DFT results

| compound | system | method | remark | result |
|---|---|---|---|---|
| amorphous SiO2 with a surface OH concentration of 4.1 per nm² | reaction O-H* + SiMe3(NMe2) → O-SiMe3* + HNMe2 (first ligand exchange), 1.45 nm² cell | HSE06-D3(BJ)//r2SCAN+rVV10 | not checked against measurements; one patch of a glass that a learned potential made | pre-reaction adsorption energy, negative when bound -1.05 eV; reaction energy from separated reactants to separated products -1.01 eV; reaction energy at the most stable site found, from separated reactants to separated products -1.11 eV; energy of the adsorbed products relative to the separated reactants, before desorption -1.56 eV; desorption energy of the gaseous product 0.54 eV |
| Si(100)-(2×1) slab fully H-capped at the dimers, one H per dimer atom | etch step (*Ge)2(*SiH)SiF + HF(g) → (*Ge)2SiF2 + *SiH2 (HF breaking the Si-Si dimer bond; Ge in place of two of the site's Si neighbours), 1.18 nm² cell | ωB97M-V//r2SCAN+rVV10 | not checked against measurements | binding energy of the reactant on the surface before reaction (negative if bound) -0.36 eV; ΔE from the separated reactants to the product -1.65 eV |